## reaction H2* → 2 H* on Al/Co-terminated CoAl(110) precovered with 14.3 Al per nm², surface cell area 0.91 nm²
r²SCAN+rVV10//rev-vdW-DF2 results
remark: the same calculation in rev-vdW-DF2 missed its lab check on clean surfaces' barriers; the slab's lower magnetic state isn't used; the clean surface's value is doubtful; it binds differently on the clean surface
ΔEa,app (covered − clean), with gas-phase reference states: 0.61 eV

## bare tetragonal SrTiO3(001), SrO-ended, ordered monolayer of the alcohol C10H5F17O (R-OH → RO* + H*, R = 1H,1H,2H,2H-perfluorodecyl, H* on a surface anion), 2-molecule cell, 2.2 molecules/nm²
rev-vdW-DF2 results
remark: not checked against measurements
reaction energy per molecule relative to the uncoated surface and gas-phase molecules (negative = favorable): -2.13 eV
reaction energy per unit area relative to the uncoated surface and gas-phase molecules (negative = favorable): -4.7 eV/nm²

## the reaction Ni(tmeda)(C2H5)Cl* + H* → Ni(tmeda)Cl* + C2H6* on Ni(111), tmeda: tetramethylethylenediamine
harmonic transition-state theory on rev-vdW-DF2 results
remark: this method missed its lab check on barriers; the barrier may be far too high, as the path may not begin at the reactant's lowest pose; only an estimate, as no saddle converged; further bonds break past the saddle
log10 k_fwd (s⁻¹ per site, unit coverages) at 200 °C: 7.3
log10 k_fwd (s⁻¹ per site, unit coverages) at 300 °C: 8.4
log10 k_fwd (s⁻¹ per site, unit coverages) at 400 °C: 9.2
log10 kb (s⁻¹ per site, unit coverages) at 300 °C: 0.5

## Al(C2H5)(EtCp) adsorbed on Al/Ru-terminated RuAl(110)
r²SCAN+rVV10//rev-vdW-DF2 results
remark: the same calculation in rev-vdW-DF2 missed its lab check; an adsorbate's ring lies on the surface, and has nearly left its metal; some starts fell apart, so it may be short-lived; the slab's lower magnetic state isn't used
formation energy relative to Al(s), CH4(g) and H2(g): 6.23 eV

## HCO on I-precovered Mo(110) (5.3 I/nm²), surface cell area 1.12 nm²
RPBE//rev-vdW-DF2 results
remark: the same calculation in rev-vdW-DF2 missed its lab check on clean surfaces
formation energy taking CH4(g), H2O(g) and H2(g) as reference states: 1.85 eV
shift in adsorption energy vs. the clean surface (positive if weaker): 0.89 eV

## monoclinic HfO2 (P21/c), Zr on Hf's site next to Zr on Hf's site, charge -1, spin 1/2, about C1 symmetry, nucleus: Hf with 7 O at 2.03 to 2.25 Å, 3.35 Å from the atom with the most spin
PBEsol on HSE06 geometries results
site spin magnetisation (Voronoi-cell integration): 0.040 electrons

## bare Ru(0001), band of the antisymmetric Ti-Cl stretch of Cl bonded to Ru and Ti (one mode per cell) at the reacting site before the step TiCl2* → TiCl* + Cl* (earlier: TiCl4 dissociates at its bond to Cl, then the fragment gives Cl to the face), 1.0 nm² cell
r²SCAN+rVV10 results
remark: not checked against measurements
infrared band strength per cell for out-of-plane polarisation: 0.1 km/mol

## a-InGaO (In:Ga = 1:5), Ga atom (bonded to 4 O; 3.28 Å from the defect) at interstitial H (charge +1; as a hydroxyl; nearest metals Ga at 2.2 Å, Ga at 2.5 Å, In at 2.6 Å, Ga at 2.8 Å and Ga at 3.0 Å)
HSE06 on r²SCAN geometries results
remark: such values missed their lab check; a learned potential made the glass
quadrupole interaction constant C_Q of the ⁷¹Ga nucleus: -20.0 MHz

## lone S ad-atom directly on InAs(110), with no layer in between
GGA-PBEsol results
remark: not checked against measurements
adsorption energy relative to the free atom (negative = bound): -3.424 eV

## NiAl (Pm-3m), randomly placed Sn atoms on Al sites, 11.8 per 100 lattice sites, or 24% of the Al sites
r²SCAN on PBEsol geometries results
approximate relative contribution of nickel to the PDOS at EF: 85 %
approximate relative contribution of aluminum to the PDOS at EF: 7 %
approximate relative contribution of tin to the PDOS at EF: 8 %

## the reaction N2H4* → 2 NH2* on Rh(211) precovered with 1.7 hfac per nm², 1.78 nm² cell, hfac: hexafluoroacetylacetonate
RPBE//rev-vdW-DF2 results
remark: the layer rearranges into a higher form than its reference, and a lower one may exist; the layer has a lower arrangement that the search missed; the search may have missed a lower arrangement of the layer
forward barrier Ea,fwd, referenced to the adsorbed reactant: 0.01 eV

## the aqueous cleavage of the Si-H bond of SiH(GeH3)(OH)-H (a cluster model of SiGe) by F⁻, 3 further explicit waters, etchant at 1 mol/L, associative path
PBE0-D3(BJ)/SMD//B3LYP-D4 results
remark: this method missed its lab check; rough, as its top isn't a saddle
ΔG‡ at 25 °C (maximum rise in G from the reactants or any prior minimum): 80.5 kJ mol⁻¹
log₁₀(k_TST/s⁻¹) per bond (25 °C, [etchant] = 1 M): -1.3

## (32-51) TB in h.c.p. Zr
r²SCAN results
remark: not checked against measurements
ideal work of cleavage of the bulk crystal on the GB planes: 3.57 J/m^2

## sapphire (Al2O3), cobalt substitutional on aluminum, net magnetization 0 μB (q = 0), 1 μB (q = -1), metastable geometry for q = -1
r²SCAN results
remark: a lower electronic state was found
configuration-coordinate difference ΔQ between the q = 0 and q = -1 equilibrium geometries: 1.42 amu^½ Å
ΔR_max between charge states 0 and -1: 0.12 angstrom

## hydroxylated monoclinic ZrO2(-111), with 4.5 bridging OH per nm², surface Zr atom (bonded to 8 O; 1.9 Å below the adsorbate-free surface's top heavy atom) beside intact adsorbed Si(nPr)(OMe)3, coverage 0.75 per nm²
HSE06 ΔSCF on r²SCAN+rVV10 geometries results
remark: its lab check passed, but had no case like this; a bond of the surface opens; less sure for a transition metal in a compound
Zr 3d5/2 CLS relative to the substrate component: 0.20 eV

## Mo atom dissolved interstitially in amorphous Zr2Al2O7, mean of per-cell minimum-energy sites
PBEsol on r²SCAN geometries results
remark: not checked against measurements; a learned potential made the glass
transition level ε(+4/+5) measured from the VBM: 1.30 eV
transition level ε(+1/+3) measured from the VBM: 2.60 eV